Computed values

Compound & Space group & Method & Result \\
\hline
Sc$_4$HfN$_5$ & R$\bar{3}$m, #166 & DFT (r2SCAN) & root mean square Fermi velocity 7.57 10⁵ m/s; plasma frequency along the a axis 4.51 eV; unscreened plasma frequency along b 4.51 eV; plasma energy along the c direction 3.43 eV \\
Pt$_2$B & P6$_3$/mmc, #194 & DFT (r2SCAN) & root mean square Fermi velocity 5.37 10⁵ m/s; plasma frequency along the a axis 6.15 eV; unscreened plasma frequency along b 6.15 eV; plasma energy along the c direction 5.59 eV \\
NaCl-type scandium monosulphide & - & DFT (r2SCAN) & root mean square Fermi velocity 7.66 10⁵ m/s; plasma frequency along the a axis 6.71 eV; unscreened plasma frequency along b 6.71 eV; plasma energy along the c direction 6.71 eV \\
Ni4GaGe3 & Pmc21 & DFT (r2SCAN) & root mean square Fermi velocity 4.93 10⁵ m/s; plasma frequency along the a axis 6.01 eV; unscreened plasma frequency along b 2.85 eV; plasma energy along the c direction 3.91 eV \\
ZrNb$_3$C$_4$ & R$\bar{3}$m, #166 & DFT (r2SCAN) & root mean square Fermi velocity 6.33 10⁵ m/s; plasma frequency along the a axis 5.60 eV; unscreened plasma frequency along b 5.60 eV; plasma energy along the c direction 5.27 eV \\
NbMo$_3$ & Immm, #71 & DFT (r2SCAN) & root mean square Fermi velocity 8.55 10⁵ m/s; plasma frequency along the a axis 7.63 eV; unscreened plasma frequency along b 7.79 eV; plasma energy along the c direction 6.95 eV \\
Ta$_2$V$_3$Ge & P6$_3$/mmc, #194 & DFT (r2SCAN) & root mean square Fermi velocity 2.25 10⁵ m/s; plasma frequency along the a axis 2.84 eV; unscreened plasma frequency along b 2.84 eV; plasma energy along the c direction 3.66 eV \\
LiSc2Os & Fm-3m & DFT (r2SCAN) & root mean square Fermi velocity 4.22 10⁵ m/s; plasma frequency along the a axis 4.36 eV; unscreened plasma frequency along b 4.36 eV; plasma energy along the c direction 4.36 eV \\
HfTi2Sb & P42/mmc & DFT (r2SCAN) & root mean square Fermi velocity 2.84 10⁵ m/s; plasma frequency along the a axis 3.02 eV; unscreened plasma frequency along b 3.02 eV; plasma energy along the c direction 3.05 eV \\
AcPd$_2$Si$_2$ & C2/c, #15 & DFT (r2SCAN) & root mean square Fermi velocity 4.75 10⁵ m/s; ratio of the second-smallest to the smallest plasma frequency 1.6 \\
TaMo$_3$ & Pm$\bar{3}$n, #223 & DFT (r2SCAN) & root mean square Fermi velocity 3.60 10⁵ m/s; plasma frequency along the a axis 3.92 eV; unscreened plasma frequency along b 3.92 eV; plasma energy along the c direction 3.92 eV \\
Y$_3$GeN$_2$ & P6$_3$/mmc, #194 & DFT (r2SCAN) & root mean square Fermi velocity 6.70 10⁵ m/s; plasma frequency along the a axis 4.07 eV; unscreened plasma frequency along b 4.07 eV; plasma energy along the c direction 1.31 eV \\
FeB-type TiSi & Pnma & DFT (r2SCAN) & root mean square Fermi velocity 3.81 10⁵ m/s; plasma frequency along the a axis 2.43 eV; unscreened plasma frequency along b 2.51 eV; plasma energy along the c direction 2.46 eV \\
TiTa3C4 & Pm-3m & DFT (r2SCAN) & root mean square Fermi velocity 8.68 10⁵ m/s; plasma frequency along the a axis 7.21 eV; unscreened plasma frequency along b 7.21 eV; plasma energy along the c direction 7.21 eV \\